DFT results

A (10-10)-oriented surface of InGeO3 (space group P-31m) (d_slab = 9.2 Å) was studied in DFT (PBEsol), where its CBM depth below vacuum equals 4.48 eV.
Within r²SCAN+D3(BJ), a 2D sheet of Pd2Se3 (space group Cmcm) (2-layer-thick film) is found to have a CBM depth below vacuum of 4.52 eV.
A (001)-oriented surface of CaO2 (space group Immm) (d_slab = 13.7 Å) was studied in DFT (PBEsol), where its CBM depth below vacuum equals 2.08 eV.
Within HSE06 hybrid DFT, the (101) surface of CdS (space group P42/mnm) (10.7 Å film) is found to have a CBM depth below vacuum of 3.98 eV. Experimentally, CdS (P63mc) has an electron affinity of 4.5 eV (n-type).